Computed values

r2SCAN meta-GGA predicts that the Sc_Ti defect (site 2 of 3) in orthorhombic Si₄TaTi₃ [#47] (1 of 12 replaced) has a density of states within about 0.4 eV of the Fermi energy of 0.559 states/eV per atom.
SCAN predicts that hexagonal Hf₂PbZr₃ [#187] has a density of states within about 0.4 eV of the Fermi energy of 0.790 states/eV per atom.
r2SCAN meta-GGA predicts that tetragonal O₅Ti₄ [#87] has a density of states within about 0.4 eV of the Fermi energy of 0.428 states/eV per atom.
r2SCAN meta-GGA predicts that ScVS2Se2 [P3m1] has a density of states within about 0.4 eV of the Fermi energy of 0.318 states/eV per atom, a spin polarization around the Fermi energy of 12.25 % and a largest local magnetic moment (spin contribution) of 0.942 Bohr magnetons.
vdW-DF predicts that cubic NbO₃Sr has a density of states within about 0.4 eV of the Fermi energy of 0.240 states/eV per atom.
DFT (PBEsol) predicts that the neutral Bᵢ defect in anti-Th3P4-type La₄Sb₃ (supercell of 28 atoms) has a density of states within about 0.4 eV of the Fermi energy of 0.804 states/eV per atom.
r2SCAN meta-GGA gives the neutral V_N defect (site 2 of 2) in trigonal MoN₂Ta [#164] (supercell of 32 atoms) a density of states within about 0.4 eV of the Fermi energy of 0.423 states/eV per atom.
r2SCAN meta-GGA gives the Ta_Zr defect in D023 Al₃Zr [#139] (x_Ta = 25%) a density of states within about 0.4 eV of the Fermi energy of 0.258 states/eV per atom.
DFT (PBEsol) predicts that the Sc_Ta defect in cubic Ta [#229] (1 of 32 replaced) has a density of states within about 0.4 eV of the Fermi energy of 1.353 states/eV per atom.
optB88-vdW predicts that Al substituting for Ti in 1T-TiSe2 [P-3m1] (1 in 9) has a density of states within about 0.4 eV of the Fermi energy of 0.273 states/eV per atom.
r2SCAN+rVV10 predicts that the neutral Cuᵢ defect in hexagonal NbSe₄W [#187] (-2.4% biaxial strain in the (0001) plane, 24-atom supercell) (remark: doubtful) has a density of states within about 0.4 eV of the Fermi energy of 0.276 states/eV per atom.
DFT (PBEsol) gives Y3Pd4 [R-3] a density of states within about 0.4 eV of the Fermi energy of 0.518 states/eV per atom.
MS2 predicts that h-PRuZr has a density of states within about 0.4 eV of the Fermi energy of 0.489 states/eV per atom.
r2SCAN meta-GGA predicts that the Sc_Y defect in C14 Os₂Y (x_Sc = 25%) has a density of states within about 0.4 eV of the Fermi energy of 0.864 states/eV per atom.
PBE+D3(BJ) gives cubic AuCdLi₂ [#225] a density of states within about 0.4 eV of the Fermi energy of 0.274 states/eV per atom.
MS2 predicts that Au substituting for Hg in HgTl2C2 [P-3m1] (25% Au) has a density of states within about 0.4 eV of the Fermi energy of 0.511 states/eV per atom.
r2SCAN meta-GGA predicts that trigonal CrMo₂N₆Ta₃ [#156] has a density of states within about 0.4 eV of the Fermi energy of 0.422 states/eV per atom.
optB88-vdW predicts that Al substituting for Ti in WTiO4 [Imm2] (1 in 4) has a density of states within about 0.4 eV of the Fermi energy of 0.577 states/eV per atom.
DFT (PBE) predicts that the neutral Bᵢ defect in trigonal MoP [#156] (supercell of 36 atoms) has a density of states within about 0.4 eV of the Fermi energy of 0.362 states/eV per atom.
DFT (PBEsol) gives the O_N defect (site 1 of 8) in trigonal ordered Ta₀.₃₇₅Nb₀.₆₂₅N [#156] (x_O = 4.17%) a density of states within about 0.4 eV of the Fermi energy of 0.092 states/eV per atom.
DFT-LDA predicts that orthorhombic Al₁₂NbTa₂W [#47] has a density of states within about 0.4 eV of the Fermi energy of 0.243 states/eV per atom.
r2SCAN meta-GGA gives Ni [Fm-3m] a density of states within about 0.4 eV of the Fermi energy of 1.179 states/eV per atom, a spin polarization around the Fermi energy of -77.20 % and a largest local magnetic moment (spin contribution) of 0.809 Bohr magnetons. In experiments on it, the ordered moment is 0.6 μB (fcc, for Ni, 0 K, neutron diffraction).
r2SCAN meta-GGA predicts that the neutral Cᵢ defect in cubic Li [#229] (supercell of 54 atoms) has a density of states within about 0.4 eV of the Fermi energy of 0.426 states/eV per atom.
DFT (PBEsol) gives a nanosheet of NbSe₁₂Sn₄Ta a density of states within about 0.4 eV of the Fermi energy of 0.286 states/eV per atom and a mixing enthalpy ΔH_mix with respect to NbSn₂Se₆ and TaSn₂Se₆ in the same 2D structure of -0.626 meV atom⁻¹.